FeTeSe (Pmn21); PBE; bulk modulus B 106 GPa
Al4P2AsSb (R3m), (11-20) surface, 8.1 Å film; revTPSS; E$_{vac}$ − E$_{CBM}$ 4.24 eV
LaScTe (P4/nmm), (100) surface, 11.1 Å film; revPBE; computed band gap 0.00 eV
Cd1 Hg2 Se1 Te2(11$\bar{2}$0) slab (P3m1, trigonal), 4.6 Å film; r2SCAN; ⟨d$_{NN}$⟩ 2.679 Å; geometric slab thickness excluding atomic radii 2.977 Å; minimum nearest-neighbour distance 2.581 Å
C49 TiSi2 (Cmcm), (001) surface, 3.6 Å film; LDA; E$_{vac}$ − E$_F$ 4.52 eV [measured: TiSi2 (Fddd): work function 3.95 eV]
TiTaNb2N4 (P3m1); r2SCAN; N(E) within ~0.4 eV of E$_F$ 0.367 states/eV per atom
Zr2N (P42/mnm), (001) surface, 6.5 Å film; PBEsol; N(E) within ~0.2 eV of E$_F$ 0.930 states/eV per atom
ordered In$_{0.5}$Ga$_{0.5}$As$_{0.5}$Sb$_{0.5}$(010) slab (Pmm2, orthorhombic), 19.8 Å film; PET-OMAD-S (machine-learned potential); surface energy γ 0.48 J/m²